beta-silicon nitride, hydrogen–titanium defect pair (H_i–Ti_Si), charge +1, atom: Si with 4 N at 1.71 to 1.79 Å, 2.2 Å from the defect
functional: r2SCAN meta-GGA
ground-state q_Bader(Si): 3.08 e
change in Si Bader charge relative to the perfect crystal: 0.00 e

aqueous-phase [MoO2(C2H4NO2)(C2H5NO2)(OH)], distorted octahedral, singlet, ligand bound by 1 amine N and 2 carboxyl O, protonated at amine N; ligand, in any protonation state: glycinate
functional: ωB97M-V/SMD//B3LYP-D4 with no outer waters
q_IAO(Mo): 1.85 e
partial charge of the coordinated C2H4NO2 group in the intrinsic atomic orbital basis: -0.43 e
partial charge of the coordinated C2H5NO2 group in the intrinsic atomic orbital basis: 0.28 e
IAO fragment charge of the hydroxido ligand: -0.42 e
average IAO charge per oxo ligand: -0.64 e
partial charge on the most positive H atom from intrinsic atomic orbital analysis: 0.396 e

CH2NH2* → CH2NH* + H* step on the Si-terminated PtSi(011) slab (axes b < a < c)
functional: RPBE//rev-vdW-DF2
remark: not checked against measurements
surface reaction energy ΔE, each adsorbate in its own cell: -0.46 eV

gaseous W(iPr)Cl5⁻, doublet, anion of: pentachloro(isopropyl)tungsten
functional: ωB97X-D3(BJ)
Hirshfeld atomic charge of W: 0.47 e
iPr group charge (Hirshfeld): -0.27 e
lowest Cl Hirshfeld atomic charge: -0.28 e
most positive Cl net atomic charge by Hirshfeld partitioning: -0.20 e
W Hirshfeld spin population: 0.78
Hirshfeld spin population on the isopropyl ligand: 0.00